{"compound": "InZn3Ag3", "space_group": "I4mm", "method": "the RPA on the rivals' mixture (on r²SCAN's orbitals)", "energy above the rivals' mixture by the RPA [meV per atom]": 27}
{"compound": "Ag4Pt3IrAs", "space_group": "Amm2", "method": "the RPA on the rivals' mixture (on r²SCAN's orbitals)", "energy above the rivals' mixture by the RPA [meV per atom]": 132}
{"compound": "AlInBeSiAs4", "space_group": "I-4", "method": "the RPA on the rivals' mixture (on r²SCAN's orbitals)", "energy above the rivals' mixture by the RPA [meV per atom]": 24}
{"compound": "BiCa6O6", "space_group": "I4/mmm", "method": "the RPA on the rivals' mixture (on r²SCAN's orbitals)", "energy above the rivals' mixture by the RPA [meV per atom]": 122}